Computed values

With r²SCAN, we obtain for amorphous Zr55Al27Ni18 (remark: a learned potential made the glass; this method failed its lab check) a κ_total(100 K) of 1.73 W m⁻¹ K⁻¹, a κ_total(150 K) of 2.44 W m⁻¹ K⁻¹, a κ_total(200 K) of 3.12 W m⁻¹ K⁻¹, a κ_total(250 K) of 3.79 W m⁻¹ K⁻¹, a κ_total(400 K) of 5.82 W m⁻¹ K⁻¹ and a κ_total(500 K) of 7.19 W m⁻¹ K⁻¹. Calculations on a-Zn–Sn–Al–In–O (16.6 at.% Zn, 9.5 at.% Sn, 8.7 at.% Al, 6.6 at.% In and 58.6 at.% O) with r2SCAN+rVV10 (remark: a learned potential made the glass) yield a density (d) of 5.695 g/cm3, a modulus of elasticity in tension of 117.465 GPa, a mean cationic coordination number ⟨CN⟩ of 5.004, a bond length averaged over all bonds of 2.012 angstrom and an energy of formation ΔEf of -2.012 eV atom⁻¹. With r2SCAN+rVV10, we obtain for a-Sn–Ga–Zn–Si–O (13.1 at.% Sn, 10.8 at.% Ga, 10 at.% Zn, 4.6 at.% Si and 61.5 at.% O) (remark: a learned potential made the glass) a 300 K min. thermal conductivity (Cahill-Pohl) of 0.97 W m⁻¹ K⁻¹, a Cahill minimum lattice thermal conductivity κ_min at high temperature of 1.1 W m⁻¹ K⁻¹, a longitudinal sound velocity of 5.24 km/s and a transverse sound velocity vt of 2.66 km/s. Calculations on amorphous Sb15Si14Se71 with r2SCAN+rVV10 (remark: a learned potential made the glass; its conductivities tend to be high) yield a 300 K min. thermal conductivity (Cahill-Pohl) of 0.25 W m⁻¹ K⁻¹, a Cahill minimum lattice thermal conductivity κ_min at high temperature of 0.26 W m⁻¹ K⁻¹, a longitudinal sound velocity of 2.18 km/s and a transverse sound velocity vt of 1.15 km/s.